{"compound": "CuAuInAlTe4", "space_group": "No. 82", "method": "HSE06", "theoretical band gap [eV]": 0.77}